Simulation summary

r2SCAN gives K2Te4O9 (P21/c, No. 14) an average electron effective mass of 1.80 mₑ. r2SCAN predicts that SrPd4Sn2 (I4/mcm, No. 140) has a CIELAB lightness of 75, a color coordinate a* of 3, a b* of 17 and a CIELAB chroma of 17. r2SCAN predicts that Ca4AgAl3 (Pmm2, No. 25) (remark: metallic, and in good metals electrons carry most of the heat) has a B/G of 1.73, a longitudinal sound velocity of 4.86 km/s, a S-wave velocity VS of 2.78 km/s, a Debye sound velocity vD of 3.09 km/s, a Debye temp. of 304 K and a minimum lattice contribution to the thermal conductivity of 0.63 W/m-K. r²SCAN+rVV10 predicts that Sr2Ag3AuSb4 (P-4m2, No. 115) has an ε1 at 633 nm of 8.7 and an ε2 at 633 nm of 11. r2SCAN gives Au7P10I (P-62m, No. 189) an electronic band gap at the r2SCAN level without SOC of 0.71 eV. r2SCAN gives Cs2Al2O(PO4)2 (P-1, No. 2) a hydrostatic pressure coefficient of the energy gap of 144 meV/GPa, a calculated ∂Eg/∂(ln V) of -4.29 eV, a calculated aV (lowest direct gap) of -4.24 eV and a bulk modulus of elasticity of 29.8 GPa. HSE06 gives Fr4PuO5 (I4) a calculated minimum direct energy gap of 3.11 eV. r2SCAN gives LaCo2Al10 (Cmcm, No. 63) a 400–700 nm absorption cross section per volume of a sphere in water in the small-particle limit of 9.6 μm²/μm³ and a 700–1350 nm absorption cross section per volume of a sphere in water in the small-particle limit of 3.3 μm²/μm³. r2SCAN predicts that La3Rh2PtSn3 (P-62m) has a formation enthalpy of -1.00 eV/atom. r²SCAN+rVV10 gives Y2AuTe (Cmcm, No. 63) a ⟨q_Bader⟩(Y) of 1.72 e, a ⟨q_Bader⟩(Au) of -1.95 e and a ⟨q_Bader⟩(Te) of -1.48 e. r2SCAN predicts that Th2Ni4ZnSi3 (P-4m2, No. 115) has a R(450 nm) of 48 %, a R(550 nm) of 49 %, a R(633 nm) of 51 % and a R(650 nm) of 50 %. r²SCAN+U predicts that CaTiV(PO4)3 (Cc) has a shear modulus of elasticity of 59.5 GPa, a Young's modulus E of 156 GPa, a Poisson's coefficient ν of 0.31, a crystallographic density Dx of 3.05 g/cm^3, a bulk modulus of elasticity of 136 GPa and an A^U of 0.06. r2SCAN gives Ca2AuIn7 (P-4m2, No. 115) an unscreened Drude plasma frequency ħω_p of 4.49 eV, an unscreened plasma energy (minimum over polarisation directions) of 2.31 eV, a lowest volume plasmon energy Ep of 11.17 eV, a negative of the ratio of the real to the imaginary part of the permittivity at 633 nm of 0.16, a solar absorptance αs (opaque) of 35 % and a daylight transmission at 10 nm thickness of 15 %. r²SCAN+rVV10 gives C15H10N2O2S (Cc, No. 9) an average electron effective mass of 23.00 mₑ. HSE06 predicts that mullite-type YbMn2O5 has a maximum absolute site-projected moment within Mn spheres of 3.26 μB and a maximum absolute site-projected moment within Yb spheres of 0.99 μB. r²SCAN+U predicts that Nd5V2O12 (P-1) has a distance between the nearest vanadium and oxygen atoms of 1.76 angstrom and a distance between the nearest neodymium and oxygen atoms of 2.37 angstrom. r2SCAN gives 119Sn Mössbauer spectroscopy of LiRh3Sn5 (Pbcm, No. 57) a mean isomer shift δ with respect to CaSnO3 or SnO2 of 1.96 mm/s. r2SCAN gives V2WMn3 (P4/mmm, No. 123) a V 3d PDOS at EF (states/eV/V atom) of 0.43, a W 5d PDOS at EF (states/eV/W atom) of 0.99 and a Mn 3d PDOS at EF (states/eV/Mn atom) of 0.52. r2SCAN gives Ni10GeB3 (Fm-3m, No. 225) an absorptive part of the interband relative permittivity at 3 eV of 16 and an absorptive part of the interband relative permittivity at 5 eV of 8.8. r²SCAN+rVV10 gives RbLi2OsCl8 (P-1, No. 2) an E_coh (SOC) of 3.29 eV/atom. r²SCAN+rVV10 gives CaLa2InN (P4/mmm, No. 123) a shear modulus of elasticity of 46.3 GPa, a Young's modulus E of 113 GPa, a Poisson's coefficient ν of 0.22, a crystallographic density Dx of 5.75 g/cm^3, a bulk modulus of elasticity of 67.0 GPa and an A^U of 0.05. r2SCAN gives Ce6B2C3Br3 (P2/m, No. 10) a number of electrons in occupied 5d states per Ce atom of 2.0, a band center ε_5d − EF of occupied Ce states of -2.74 eV, a number of electrons in occupied 4f states per Ce atom of 1.1, a band center ε_4f − EF of occupied Ce states of -0.46 eV, a number of electrons in occupied 2p states per B atom of 2.3 and a band center ε_2p − EF of occupied B states of -3.70 eV. r2SCAN predicts that LiPrGe2 (Pnma) has an absorptive part of the interband relative permittivity at 3 eV of 18 and an absorptive part of the interband relative permittivity at 5 eV of 10. r2SCAN gives CaAgAu2 (Cmcm) an average volume per atom of 20.2 Å^3/atom.